First-principles data

compound  space group  system  functional  remark  result
Co1 Fe7 Ni5 Pd1  P4mm  -  PBEsol  -  computed band gap E_g 0.00 eV
Li1 Na1 S2  P63/mmc  -  SevenNet-l3i5 (machine-learned potential)  -  B_0 22 GPa
Al3 Fe1 Ga1 Ni3  P4mm  -  PBE  -  near-Fermi-level density of states (DOS, window half-width ≈ 0.2 eV) 0.577 states/eV per atom
N4 Nb1 Ta2 Zr1  Cmmm  -  rSCAN  doubtful: it includes the strain energy of another functional's geometry  enthalpy of formation -1.31 eV/atom
InGa7Se7S  P3m1  +1% uniaxial strain along [11-20]  PBE0@PBE  -  computed band gap E_g 2.02 eV
Al1 N2 Y1  R3m  -  PET-OMat-S (machine-learned potential)  -  C44 23.20 GPa; Poisson's ratio (Hill) 0.349
fluorite HfH2  Fm-3m  -  r2SCAN  without LO-TO splitting  highest Γ-point phonon frequency 1288 cm-1
Cd2 S1 Se3 Sn2  Pm  at a pressure of 2 GPa  LDA  -  near-Fermi-level density of states (DOS, window half-width ≈ 0.2 eV) 0.146 states/eV per atom
GeBi2Sb2Se7  P3m1  +1.5% shear strain between [1-100] and [0001]  LDA  doubtful: the gap is so narrow that the bands may be crossed or inverted  computed band gap E_g 0.08 eV
MgZn4O5  I-4m2  -1.5% biaxial strain in the (100) plane  PBE  -  hole conductivity effective mass (directional harmonic mean) 0.628 m0; strain energy E_s 3.814 meV atom⁻¹; mean in-plane stress σ_∥ (positive = tensile) -3.097 GPa
RbAuSe  Cmcm  -  WC  doubtful: it relaxed to a cell whose proportions differ from the given one's by over 8%  computed smallest valence-to-conduction band gap at the same k-point 2.062 eV
α-Ge3N4  -  uniaxial [0001] strain of +3.6%  HSE06@PBE  -  computed band gap E_g 3.62 eV